Calculated properties

HSE06 on r2SCAN geometries gives an O atom (bonded to 1 In, 1 Ga and 2 Zn; 2.86 Å from the defect) at an O vacancy (charge 0; the missing O was bonded to 1 In and 2 Ga; nearest metals Ga at 1.9 Å, In at 2.2 Å, Ga at 3.0 Å, In at 3.0 Å and Zn at 3.5 Å) in amorphous InGaZnO4 (remark: such values missed their lab check; a learned potential made the glass; includes a lasting rearrangement of the glass) a ¹⁷O C_Q of -3.49 MHz.
HSE06 on r2SCAN geometries predicts that an O atom (of a hydroxyl; neighbours In at 2.07 Å (which has 5 O), In at 2.16 Å (6 O); H at 0.999 Å; 1.0 Å from the defect) at interstitial H (charge +1; as a hydroxyl; nearest metals In at 2.7 Å, In at 2.8 Å, In at 2.9 Å, In at 3.0 Å and In at 3.1 Å) in a-InGaZnO (In:Ga:Zn = 4:1:1) (remark: such values missed their lab check; a learned potential made the glass; includes a lasting rearrangement of the glass) has a ¹⁷O C_Q of -5.01 MHz and a quadrupolar asymmetry of 0.75.
DFT (r2SCAN) predicts that an O atom (bonded to 2 Ga and 1 Zn at 1.84 to 1.92 Å) (the lower in coupling of 2 such) in a-InGaZnO (In:Ga:Zn = 1:3:2) (non-defective cell, melt-quench realization 5) (remark: such values missed their lab check; a learned potential made the glass) has a ¹⁷O C_Q of 4.77 MHz and a quadrupolar asymmetry of 0.33.
DFT (r2SCAN) gives an O atom (bonded to 2 Ga and 1 Zn; 2.76 Å from the defect) (the higher in coupling of 2 such) at an O vacancy (charge 0; the missing O was bonded to 2 Ga and 2 Zn; nearest metals Ga at 1.4 Å, Ga at 1.6 Å, Zn at 2.1 Å, Zn at 2.6 Å and Ga at 3.4 Å) in amorphous Ga-Zn-O with Ga:Zn = 2:1 (remark: such values missed their lab check; a learned potential made the glass) a ¹⁷O C_Q of 6.29 MHz and a quadrupolar asymmetry of 0.35.
DFT (r2SCAN) gives an O atom (bonded to 2 In and 1 Ga; to 3 In and 1 Ga without the defect; 3.34 Å from the defect) at an O vacancy (charge +2; the missing O was bonded to 2 In and 1 Ga; nearest metals Ga at 1.9 Å, In at 2.2 Å, In at 2.2 Å, In at 3.4 Å and In at 3.8 Å) in a-InGaZnO (In:Ga:Zn = 3:1:1) (remark: such values missed their lab check; a learned potential made the glass; includes a lasting rearrangement of the glass) a ¹⁷O C_Q of -2.54 MHz and a quadrupolar asymmetry of 0.80.
DFT (r2SCAN) gives an O atom (bonded to 3 Ga; 2.63 Å from the defect) at interstitial H (charge -1; as H on metal; nearest metals Ga at 1.6 Å, Ga at 2.1 Å, Ga at 2.8 Å, Ga at 2.8 Å and Ga at 3.5 Å) in a-Ga$_{2}$O$_{3}$ (remark: such values missed their lab check; a learned potential made the glass; usually not the lowest form at this charge) a ¹⁷O C_Q of 6.54 MHz and a quadrupolar asymmetry of 0.07.
LAK on r2SCAN geometries predicts that an O atom (bonded to 1 In, 1 Ga and 1 Zn; to 1 In, 2 Ga and 1 Zn without the defect; 3.97 Å from the defect) at interstitial H (charge -1; as a hydroxyl; nearest metals Ga at 2.4 Å, Zn at 2.5 Å, Zn at 2.6 Å, Ga at 2.8 Å and Ga at 3.0 Å) in a-InGaZnO (In:Ga:Zn = 1:1:4) (remark: such values missed their lab check; a learned potential made the glass; it may ionize in a larger cell; metals trap two of the electrons, and in HSE06 such forms are almost never as stable as charge +1) has a ¹⁷O C_Q of 3.54 MHz.
DFT (r2SCAN) gives an O atom (bonded to 2 In and 2 Ga; 3.04 Å from the defect) at interstitial H (charge +1; as a hydroxyl; nearest metals Ga at 2.3 Å, In at 2.5 Å, Ga at 2.7 Å, Ga at 2.8 Å and In at 3.1 Å) in amorphous In-Ga-O with In:Ga = 1:2 (remark: such values missed their lab check; a learned potential made the glass; the sign means little, as η is near 1) a ¹⁷O C_Q of 1.29 MHz and a quadrupolar asymmetry of 0.91.
LAK on r2SCAN geometries predicts that an O atom (bonded to 3 Ga; 3.72 Å from the defect) at interstitial H (charge -1; as a hydroxyl; nearest metals Zn at 2.4 Å, Ga at 2.5 Å, Zn at 2.6 Å, Ga at 2.7 Å and Zn at 2.7 Å) in amorphous In-Ga-Zn oxide (In:Ga:Zn = 1:2:1) (remark: such values missed their lab check; a learned potential made the glass; it may ionize in a larger cell; metals trap two of the electrons, and in HSE06 such forms are almost never as stable as charge +1) has a ¹⁷O C_Q of 5.38 MHz.
HSE06 on r2SCAN geometries predicts that an O atom (bonded to 1 In and 3 Zn at 1.97 to 2.08 Å) in amorphous In-Zn-O with In:Zn = 1:3 (non-defective cell, melt-quench realization 4) (remark: such values missed their lab check; a learned potential made the glass) has a ¹⁷O C_Q of -2.23 MHz.
HSE06 on r2SCAN geometries gives an O atom (bonded to 3 Ga; 2.90 Å from the defect) at interstitial H (charge +1; as a hydroxyl; nearest metals Ga at 2.5 Å, Zn at 2.6 Å, Ga at 2.8 Å, Ga at 3.4 Å and Zn at 3.5 Å) in amorphous Ga-Zn-O with Ga:Zn = 5:1 (remark: such values missed their lab check; a learned potential made the glass; includes a lasting rearrangement of the glass) a ¹⁷O C_Q of 6.55 MHz.